Calculated properties

Within r2SCAN+SOC, Cs2PbICl3 in I4mm is found to have a r2SCAN Eg w/ SOC of 1.99 eV.
Within r2SCAN+rVV10, C22H26Cd2N8O18 in P-1 is found to have a bulk modulus divided by modulus of rigidity of 2.44, a longitudinal sound velocity of 4.21 km/s, a transverse wave speed cT of 2.17 km/s, an average sound velocity of 2.43 km/s, a ΘD of 338 K and a lower limit of lattice thermal conductivity of 1.0 W m⁻¹ K⁻¹.
Ti9NbAl2 in P4/mmm was studied in DFT-r2SCAN, where its largest sphere-integrated spin magnetic moment equals 0.45 μ_B, its mean spin splitting ⟨ΔEs⟩ of the filled bands (topmost 1 eV) equals 0.036 eV, its mean spin-splitting energy over the first 1 eV of the unoccupied bands equals 0.034 eV, its maximum current spin polarization equals 6 % and its altermagnetic stabilisation energy, min E_other − min EAM equals -12 meV per magnetic atom.
Within r2SCAN shifted to the HSE06 gap, Rb2Co2PdS4 in C2/m is found to have a b-axis refractive index at 589 nm of 2.51, a n (λ = 589 nm, E nearly ⊥ ab) of 2.96 and a real part of the refractive index at 589 nm with the electric field 5° off the a axis of 3.17.